Calculated properties

BiCo3O6 (#1); r2SCAN+U; density ρ 7.19 g/cm³; decomposition energy ΔEd (compound minus competing phases) 158 meV/atom